At the ωB97M-V/SMD//B3LYP-D4 level, the aqueous cleavage of the Si-N bond of SiF3-NHSiH3 (a cluster model of silicon nitride) by water (helped by H2SO4) (3 further explicit waters, etchant at 1 mol/L, its parts already together, associative path) (remark: this method missed its lab check; no saddle was found, so a constrained structure stands in for it) shows an electronic energy of the sixth transition state relative to the separated reactants (Si-N breaks) of -38.6 kJ/mol.